bare Ti(0001), Cl atom (bonded to 3 Ti of the surface) of reacted SiMe3Cl (split into C3H7Si (on Ti), 2 × H (on Ti) and Cl (on Ti)), coverage 0.84 per nm² by r²SCAN+rVV10 (remark: other products may be lower) → minimum adsorbate–substrate bond length d(Cl–Ti) 2.49 Å, d_max(Cl–Ti) to the surface 2.54 Å, height relative to the topmost heavy atom of the surface before adsorption 1.9 Å